{"formula": "PdNi", "sg": "Pmmn, no. 59", "case": "(001) facet, 10.8 Å thick layer", "xc": "vdW-DF-cx", "calculated band gap [eV]": 0.00}
{"formula": "cubic AlN", "sg": "F-43m, no. 216", "xc": "GW (G₀W₀@PBE)", "calculated band gap [eV]": 4.75, "observed": "band gap = 5.34 eV (zinc blende, indirect)"}
{"formula": "LiCrSSe", "sg": "R3m", "case": "(11-20) surface, 5.4 Å film", "xc": "r2SCAN meta-GGA", "calculated band gap [eV]": 0.00}
{"formula": "half-Heusler LiZnSb", "xc": "PBEsol+D3(BJ)", "calculated band gap [eV]": 0.73}